Q: What does LAK on r²SCAN geometries give for a Ga atom (bonded to 4 O; 3.35 Å from the defect) at an O vacancy with one H 2.0 Å away (charge -1; as H on metal; the missing O was bonded to 1 In and 2 Ga; the metals nearest to the vacant site are Ga at 1.5 Å, In at 1.6 Å, Ga at 2.3 Å, Ga at 3.3 Å and Zn at 3.6 Å) in amorphous InGaZnO_x (In/Ga/Zn molar ratio 1/4/1) (remark: such values missed their lab check; a learned potential made the glass; metals trap two of the electrons, and in HSE06 such forms are almost never as stable as charge +1; the sign means little, as η is near 1)?
A: The NQCC C_Q for Ga-71 is 14.3 MHz.

Q: What does LAK on r²SCAN geometries give for a Ga atom (bonded to 4 O; 3.46 Å from the defect) at an O vacancy holding two H (charge +2; as one H on metal and a hydroxyl; the missing O was bonded to 1 In and 2 Ga; nearest metals Ga at 2.0 Å, Ga at 2.1 Å, In at 2.4 Å, In at 3.0 Å and Ga at 3.7 Å) in amorphous In-Ga-O with In:Ga = 2:1 (remark: such values missed their lab check; a learned potential made the glass)?
A: The NQCC C_Q for Ga-71 is -17.8 MHz.

Q: What does LAK on r²SCAN geometries give for a Ga atom (bonded to 4 O; 3.23 Å from the defect) at an O vacancy holding one H (charge +1; as H on metal; the missing O was bonded to 2 Ga and 1 Zn; nearest metals Ga at 1.6 Å, Ga at 2.0 Å, Zn at 2.5 Å, Zn at 3.1 Å and Zn at 3.3 Å) in amorphous Ga-Zn-O with Ga:Zn = 1:1 (remark: such values missed their lab check; a learned potential made the glass)?
A: The NQCC C_Q for Ga-71 is 17.3 MHz.

Task: estimate the r²SCAN result for a Ga atom (bonded to 4 O at 1.81 to 1.90 Å) (the lower in coupling of 2 such) in amorphous Ga-Zn-O with Ga:Zn = 2:1 (defect-free quenched configuration #8) (remark: such values missed their lab check; a learned potential made the glass).
Answer: NQCC C_Q for Ga-71 -9.1 MHz and quadrupolar asymmetry 0.77

Task: estimate the r²SCAN result for a Ga atom (with a share of the trapped electrons; neighbours O at 1.92, 2.03, 2.10 and 2.14 Å; nearest metal Ga at 2.52 Å; 2.58 Å from the defect) at an O vacancy holding one H (charge -1; as H on metal; the missing O was bonded to 3 Ga; nearest metals Ga at 2.0 Å, Ga at 2.0 Å, Ga at 2.6 Å, Ga at 2.7 Å and Ga at 3.0 Å) in amorphous form of Ga$_2$O$_3$ (remark: such values missed their lab check; a learned potential made the glass; metals trap two of the electrons; the sign means little, as η is near 1).
Answer: NQCC C_Q for Ga-71 26.4 MHz and quadrupolar asymmetry 0.87

Task: estimate the HSE06 on r²SCAN geometries result for a Ga atom (bonded to 5 O; to 4 O without the defect; 3.17 Å from the defect) at an O vacancy (charge +2; the missing O was bonded to 2 Ga and 1 Zn; nearest metals Ga at 1.9 Å, Zn at 2.1 Å, Ga at 2.6 Å, Ga at 3.2 Å and Zn at 3.3 Å) in amorphous In-Ga-Zn oxide (In:Ga:Zn = 1:3:2) (remark: such values missed their lab check; a learned potential made the glass).
Answer: NQCC C_Q for Ga-71 -29.0 MHz

Q: What does HSE06 on r²SCAN geometries give for a Ga atom (bonded to 4 O; 3.67 Å from the defect) at an O vacancy (charge 0; the missing O was bonded to 1 Ga and 3 Zn; nearest metals Ga at 1.6 Å, Zn at 1.7 Å, Zn at 1.8 Å, Zn at 2.7 Å and Zn at 3.0 Å) in amorphous InGaZnO_x (In/Ga/Zn molar ratio 1/3/6) (remark: such values missed their lab check; a learned potential made the glass; the sign means little, as η is near 1)?
A: The NQCC C_Q for Ga-71 is 20.0 MHz.

Q: What does r²SCAN give for a Ga atom (bonded to 4 O at 1.86 to 1.91 Å) in amorphous Ga-Zn-O with Ga:Zn = 5:1 (defect-free quenched configuration #6) (remark: such values missed their lab check; a learned potential made the glass; the sign means little, as η is near 1)?
A: The NQCC C_Q for Ga-71 is -17.5 MHz and the quadrupolar asymmetry is 0.94.

Task: estimate the r²SCAN result for a Ga atom (with a share of the trapped electrons; neighbours O at 1.89, 1.90 and 1.91 Å; nearest metal In at 2.66 Å; 1.63 Å from the defect) at an O vacancy holding one H (charge -1; as H on metal; the missing O was bonded to 1 In, 1 Ga and 2 Zn; nearest metals In at 1.6 Å, Ga at 1.6 Å, Zn at 2.5 Å, Ga at 2.9 Å and Zn at 2.9 Å) in amorphous In-Ga-Zn oxide (In:Ga:Zn = 1:1:2) (remark: such values missed their lab check; a learned potential made the glass; metals trap two of the electrons, and in HSE06 such forms are almost never as stable as charge +1).
Answer: NQCC C_Q for Ga-71 -14.0 MHz and quadrupolar asymmetry 0.70

Q: What does r²SCAN give for a Ga atom (with a share of the trapped electrons; neighbours O at 1.88, 1.91 and 1.93 Å; nearest metal In at 2.96 Å; 1.59 Å from the defect) at an O vacancy (charge 0; the missing O was bonded to 3 In and 1 Ga; nearest metals Ga at 1.6 Å, In at 2.0 Å, In at 2.6 Å, In at 2.6 Å and In at 3.6 Å) in amorphous InGaZnO_x (In/Ga/Zn molar ratio 3/2/1) (remark: such values missed their lab check; a learned potential made the glass; the sign means little, as η is near 1)?
A: The NQCC C_Q for Ga-71 is 16.2 MHz and the quadrupolar asymmetry is 0.97.

Q: What does LAK on r²SCAN geometries give for a Ga atom (bonded to 4 O; 3.10 Å from the defect) at interstitial H (charge -1; as H on metal; nearest metals Zn at 1.5 Å, Zn at 2.0 Å, Zn at 2.7 Å, Zn at 2.8 Å and Zn at 3.0 Å) in amorphous Ga-Zn oxide (Ga:Zn = 1:5) (remark: such values missed their lab check; a learned potential made the glass; usually not the lowest form at this charge)?
A: The NQCC C_Q for Ga-71 is 6.7 MHz.

Q: What does r²SCAN give for a Ga atom (bonded to 5 O; 3.99 Å from the defect) at interstitial H (charge +1; as a hydroxyl; nearest metals Ga at 2.3 Å, In at 2.4 Å, Ga at 2.5 Å, In at 2.7 Å and Ga at 2.8 Å) in amorphous In-Ga-O with In:Ga = 1:5 (remark: such values missed their lab check; a learned potential made the glass)?
A: The NQCC C_Q for Ga-71 is 28.5 MHz and the quadrupolar asymmetry is 0.21.